DFT results

compound	case	method	remark	difference in gas-referenced transition-state energy between the covered and clean surfaces (covered − clean) [eV]
iodine loss from adsorbed TiI₄ (TiI₄* → TiI₃* + I*) on the Si-terminated C54-TiSi₂(111) slab carrying 3.7 preadsorbed N(CH₃)₂/nm²	simulation cell of 1.36 nm² in the surface plane	r2SCAN+rVV10//rev-vdW-DF2	the same calculation in rev-vdW-DF2 missed its lab check on clean surfaces' barriers; the surface itself rearranges; the layer rearranges into a higher form than its reference, and a lower one may exist; it binds differently on the clean surface; the clean surface's value is doubtful	1.96
reaction Rh(hfac)(CO)2* → Rh(CO)2* + hfac* on Rh(211) precovered with 4.5 Si per nm²	1.78 nm² cell, hfac: hexafluoroacetylacetonate	r2SCAN+rVV10//rev-vdW-DF2	the same calculation in rev-vdW-DF2 missed its lab check on clean surfaces' barriers; DFT didn't follow the whole path; the slab's lower magnetic state isn't used; it binds differently on the clean surface; the clean surface's value is doubtful	0.32
reaction Ir(MeCp)(cod)* → Ir(MeCp)* + cod* on Ir(211) precovered with 7.7 O per nm²	1.82 nm² cell, cod: 1,5-cyclooctadiene	RPBE//rev-vdW-DF2	DFT didn't follow the whole path; it binds differently on the clean surface; the clean surface's value is doubtful	0.81
reaction NiCp(NO)* + H* → Ni(NO)* + CpH* on Ni/Si-terminated NiSi(111) precovered with 2.6 H per nm²	simulation cell of 1.16 nm² in the surface plane	optB88-vdW//rev-vdW-DF2	the same calculation in rev-vdW-DF2 missed its lab check on clean surfaces' barriers; the layer rearranges into a higher form than its reference, and a lower one may exist; a lower path, on which other bonds change too, may exist; the clean surface's value is doubtful; only an estimate, as no saddle converged; further bonds break past the saddle	1.14
CH₃OH* dissociation to CH₃O* + H* on (CH₃)₃CN/Mo(110) with 2.9 (CH₃)₃CN species/nm²	simulation cell of 1.75 nm² in the surface plane	rev-vdW-DF2	this method missed its lab check on clean surfaces' barriers; the clean surface's cell may differ in width	0.34
step Ru(acac)2(CO)₂* → Ru(acac)(CO)₂* + acac* on an Ru(0001) slab carrying 7.5 preadsorbed O per nm²	1.59 nm² cell, acac: acetylacetonate	r2SCAN+rVV10//rev-vdW-DF2	the same calculation in rev-vdW-DF2 missed its lab check on clean surfaces' barriers; only an estimate, as no saddle converged; the clean surface's value is doubtful	1.18
Ni(CH₂CHCH₂)₂* → Ni(CH₂CHCH₂)* + CH₂CHCH₂* over NiAl(110) terminated by Al and Ni, C₂H₅ precoverage 5.3 nm⁻²	simulation cell of 0.94 nm² in the surface plane	rev-vdW-DF2	this method missed its lab check on clean surfaces' barriers; the layer has a lower arrangement that the search missed; the layer rearranges into a higher form than its reference, and a lower one may exist; it binds differently on the clean surface	2.06
the reaction MoOCl4* → MoOCl3* + Cl* on Si-terminated tetragonal MoSi2(112) precovered with 7.3 H per nm²	1.24 nm² cell	rev-vdW-DF2	this method missed its lab check on clean surfaces' barriers; the saddle has no imaginary mode on a rigid slab; the surface itself rearranges; the layer rearranges into a higher form than its reference, and a lower one may exist	0.69
the reaction SiH2Cl2* → SiH2Cl* + Cl* on Si-terminated PtSi(011) (axes b < a < c) precovered with 5.1 F per nm²	1.58 nm² cell	RPBE//rev-vdW-DF2	it binds differently on the clean surface	1.85
reaction SiCl* → Cl* + Si* on Ni-terminated δ-Ni2Si(100) (axes b < a < c) precovered with 15.3 Si per nm²	simulation cell of 1.05 nm² in the surface plane	r2SCAN+rVV10//rev-vdW-DF2	the same calculation in rev-vdW-DF2 missed its lab check on clean surfaces' barriers; the barrier may be too high, as the path starts above the reactants' lowest state; the clean surface's value is doubtful	1.45
elementary step SiH₃Cl* → SiH₂Cl* + H* on the Co/Si-terminated CoSi(100) surface precovered by 0.6 iPr-dad nm⁻²	1.56 nm² cell, iPr-dad: 1,4-diisopropyl-1,4-diazabutadiene	rev-vdW-DF2	this method missed its lab check on clean surfaces' barriers; the clean surface's value is doubtful; the clean surface's cell may differ in width	-0.19
Al(CH₃)₂Cl* → Al(CH₃)₂* + Cl* on Al-terminated RuAl(100) with 2.5 EtCp nm⁻² preadsorbed	simulation cell of 1.61 nm² in the surface plane	optB88-vdW//rev-vdW-DF2	the same calculation in rev-vdW-DF2 missed its lab check on clean surfaces' barriers; the saddle has no imaginary mode on a rigid slab; the layer rearranges into a higher form than its reference, and a lower one may exist; the search may have missed a lower arrangement of the layer; the clean surface's cell may differ in width; it binds differently on the clean surface	0.66
the reaction AlH(CH3)2* → AlH(CH3)* + CH3* on Al/Ir-terminated IrAl(110) precovered with 3.9 Al per nm²	1.02 nm² cell	optB88-vdW//rev-vdW-DF2	the same calculation in rev-vdW-DF2 missed its lab check on clean surfaces' barriers; the clean surface was searched harder than the layer; the saddle is mainly another motion than the bond's breaking	1.26